DFT results

compound	space group	case	observed	functional	E$_f$ [eV atom⁻¹]
ThVGe	P4/nmm	-	-	r2SCAN	-0.5
Si3PH6	I213	-	-	r2SCAN	0.0
K$_2$YCuSb$_2$	P-4m2	-	-	r2SCAN	-0.7
BiNbSiO$_6$	P312	-	-	r2SCAN	-2.4
Li2SnSe3	R-3	-	-	r2SCAN+rVV10	-0.9
LiVO(AsO$_4$)	Cmme	-	-	r2SCAN+U	-2.0
CuO	C2/c	-	CuO (monoclinic, C2/c): formation enthalpy -157.3 kJ/mol	r2SCAN	-0.7
Na2Si5B50O18	P1	-	-	r2SCAN+rVV10	-1.2
VReCl$_6$	P312	-	-	HSE06	-1.2
TaVC2	P63/mmc	-	-	r2SCAN	-0.6
Sr$_2$TaO$_3$(BO$_3$)	P2$_1$	-	-	r2SCAN	-3.2
NiMnCl$_4$	Fdd2	-	-	r2SCAN	-1.3
CoPO4	C2221	-	-	r2SCAN+U	-1.9
NbVN	P4/nmm	no spin	-	r2SCAN	-1.0
CsAu	Pm-3m	-	-	r2SCAN+rVV10	-0.3
BaTeS$_2$	P-42$_1$m	-	-	PBE	-1.1
Co$_3$H	P6$_3$/mmc	-	-	r2SCAN	0.0
BaCdCl$_4$	I4$_1$/a	-	-	r2SCAN+rVV10	-2.2
PBr$_2$Cl	Pnma	-	-	r2SCAN+D4	-0.6
MnPd$_2$F$_6$	P-31m	-	-	r2SCAN+U	-1.9
Tl$_2$ScS$_2$Cl	P2$_1$/m	-	-	r2SCAN	-1.4
Li2CoTe2	Pmma	-	-	r2SCAN	-0.7
CaLaCrO$_4$	Aem2	-	-	r2SCAN	-3.2
LiCrF4	Cmmm	-	-	r2SCAN	-3.1
La$_5$CoGe$_3$	P6$_3$/mcm	-	-	r2SCAN	-0.6
Li2MgSi	Fm-3m	-	-	PBE	-0.2
ordered Ta$_{0.5}$Nb$_{0.5}$B	I4$_1$md	-	-	PBE	-0.8
MgVICl$_3$	P2/m	-	-	r2SCAN+U	-1.6
Ac2NiAlO6	I4/mmm	-	-	r2SCAN+U	-3.0
AgHgF$_8$	C2/m	-	-	PBE	-0.8
CsMnO$_4$	I4$_1$/amd	ISPIN = 1	-	r2SCAN	-1.6
YSc$_2$B$_6$	P6/mmm	-	-	r2SCAN	-0.8